DFT results

Sm$_{2}$O$_{3}$(0001) slab (No. 164), d$_{slab}$ = 5.8 Å by DFT (r2SCAN) → surface energy γ 0.89 J m⁻²